HSE06 on r2SCAN geometries gives a Zn atom (bonded to 4 O; 2.85 Å from the defect) at an O vacancy (charge +2; the missing O was bonded to 2 In and 1 Ga; nearest metals In at 2.2 Å, Ga at 2.3 Å, Zn at 2.8 Å and In at 3.3 Å) in low-density a-InGaZnO₄ (ρ = 4.75 g/cm³) (remark: such values missed their lab check; a learned potential made the glass; includes a lasting rearrangement of the glass) a ⁶⁷Zn quadrupole coupling constant (C_Q) of 31.1 MHz. DD-RSH-CAM predicts that the point defect I_Se in 2H-tungsten(IV) selenide [P6₃/mmc, No. 194] has a shortest I–W bond length, q = +1 of 2.71 Å, a displacement of I from the lattice site in charge state +1 of 0.24 Å, a shortest I–W bond length, q = 0 of 2.74 Å and a displacement of I from the lattice site in charge state 0 of 0.28 Å. PBE0-D3(BJ)/SMD//B3LYP-D4 predicts that Ge–Ge scission by F⁻ in aqueous media (germanium modeled as the Ge(GeH₃)₂(OH)–GeH₃ cluster) (3 extra explicit H2O, [etchant] = 1 M, direct route, no adduct) (remark: this method missed its lab check) has a Gibbs energy change ΔG for forming the prereaction complex from the separated reactants at 25 °C of 24.5 kJ mol⁻¹, a G(intermediate) − G(separated reactants) at 25 °C (bond broken, new group on the center) of 116.1 kJ mol⁻¹, a G_rel of the 2nd TS (H transfer, 25 °C, reference: reactants at infinite separation) of 129.1 kJ mol⁻¹ and a ΔG(separated reactants → product complex) at 25 °C of 67.7 kJ mol⁻¹. transition-state theory on optB88-vdW//r2SCAN+rVV10 predicts that bis(ethylcyclopentadienyl)ruthenium adsorbed on a full inhibitor layer of CF3COOH (bound by CF3COOH + NH2* → C2O2F3* + NH3; 3.4 per nm²), less one molecule per cell, on amorphous Si₃N₄ surface with 4.3 NH₂ nm⁻² and 4.3 NH nm⁻² (1.16 nm² surface unit cell, gas-phase pressure of 10 Pa) (remark: not checked against measurements; one patch of a glass that a learned potential made; the slab has a lower form; with estimated vibrations) has a log10 of the equilibrium fractional coverage by the intact molecule at 250 °C, ignoring reactions of -4.4. ωB97M-V//ωB97X-D3(BJ) gives gaseous Si(NH2)4 (name: tetraaminosilane) a positive-ion energy change on relaxing from the neutral's geometry of -0.64 eV. r2SCAN+rVV10 predicts that wurtzite AlN with Gd on 8.33% of the cation sites ((0001) film at +3% biaxial strain, one quasi-random Al44Gd4N48 cell) has a mean Born effective charge of Al, ⊥ c of 2.57 e, a mean transverse (Born) effective charge Z*_T of Al for displacement and polarization along c of 2.75 e, a mean Born effective charge of Gd, ⊥ c of 3.13 e, a mean transverse (Born) effective charge Z*_T of Gd for displacement and polarization along c of 3.47 e, a mean Born effective charge of N, ⊥ c of -2.62 e and a mean transverse (Born) effective charge Z*_T of N for displacement and polarization along c of -2.81 e. r2SCAN+rVV10 predicts that TiO₂ (anatase, 16 f.u.) with 2 of the Ti sites occupied by Ga and 1 of the O sites vacant (lowest-energy arrangement identified, zero stress, space group P2/m) (remark: not checked against measurements) has a lattice constant along the shortest axis of 3.734 Å, a second-longest lattice constant of 3.809 Å, a largest of the lattice constants a, b and c of 9.708 Å, a unit-cell volume per formula unit (V/Z) of 34.52 Å3 and a maximum atomic displacement from ideal positions of 1.21 Å. ωB97M-V//ωB97X-D3(BJ) gives gaseous BeS (name: beryllium monosulfide) a Be-centred 2s character of the orbital holding the additional electron in the structurally relaxed anion of 60 %, a S-centred 3p character of the orbital holding the additional electron in the structurally relaxed anion of 15 %, a weight of the relaxed anion's excess-electron orbital outside the span of the occupied free-atom shells of 22 % and a r_rms (added-electron orbital, anion at its optimized geometry) of 1.9 Å. r2SCAN-D4/SMD//B3LYP-D4 predicts that the aqueous reaction of water with the GeO₂ model cluster Ge(OH)₂F-OGe(OH)₃ that breaks the Ge–O bond (microsolvated by 3 additional waters, in pure water, associative channel) (remark: this method missed its lab check; the change with temperature is unreliable) has a log₁₀(k_TST/s⁻¹) per bond (pure H₂O, 80 °C) of 9.5 and a log₁₀(k_TST/s⁻¹) per bond (pure H₂O, 160 °C) of 8.3. PW6B95-D3(BJ)//ωB97X-D3(BJ) predicts that the reactant complex for gas-phase oxidative addition of CH₃CH₂I to CuCl to give Cu(C₂H₅)ClI (total electron spin 0) (remark: not checked against measurements) has an enthalpy change from the free reactants at 298 K of -117.7 kJ mol⁻¹. HSE06 ΔSCF predicts that the mean line of the regular Si atoms inside the amorphous SiO2 on the channel's lower face in a stack of HfO2/SiO2 on Si(001) (model 2) (remark: one small model of the interface; includes this model's interface dipole) has a Si 2p XPS peak position in binding energy (Si VBM at zero, calibrated to one measured peak) of 102.63 eV. ωB97M(2)//PBE0-D3(BJ) predicts that the gas-phase reaction WBr4 → WBr3 + Br (remark: not checked against measurements) has a molar reaction enthalpy at 298 K of 317.2 kJ mol⁻¹.